Simulation summary

Within r2SCANh, HfSn3O8 in Pmmm is found to have a calculated Eg (direct) of 3.247 eV.